DFT results

PBEsol on r2SCAN+rVV10 geometries run on slab model of the cubic ZrO₂ (111) surface (Fm-3m, free-standing, 3 cation layers), bare, held to its symmetry (remark: not checked against measurements) finished: total energy of the corresponding bulk phase relative to the bulk m-phase (P21/c) = 143.3 meV per cation
r2SCAN on r2SCAN+rVV10 geometries run on substrate-free Hf₀.₅Zr₀.₅O₂ film with a thickness of 8 cation layers, cut parallel to the (110) plane of the polar Pca21 crystal, polar axis c, Hf and Zr in alternate planes, with 3 × (O replaced by 2 F) on each face per 37 Å² cell (remark: not checked against measurements) finished: total energy of the corresponding bulk phase relative to the bulk m-phase (P21/c) = 55.3 meV per cation
r2SCAN on r2SCAN+rVV10 geometries run on substrate-free HfO₂ film with a thickness of 6 cation layers, cut parallel to the (001) plane of the polar Pca21 crystal, polar axis c, with 4 H2O taken up on each face per 26 Å² cell, faces named by its polarization as cut (remark: not checked against measurements) finished: total energy of the corresponding bulk phase relative to the bulk m-phase (P21/c) = 61.7 meV per cation